Calculated properties

Within r²SCAN on HSE06 geometries, Si at the B position (SiB) in h-boron nitride (P6_3/mmc) (at the measured lattice, charge 0, spin 1/2, about C3v symmetry, nucleus: B with 3 N at 1.45 Å, 4.05 Å from the atom with the most spin, mean of 3 alike) (remark: in a test radical the isotropic part was over 25% off the all-electron value) is found to have an isotropic ¹¹B hyperfine coupling a of -0.16 MHz and an axial ¹¹B hyperfine coupling b (A∥ = a + 2b) of 0.45 MHz.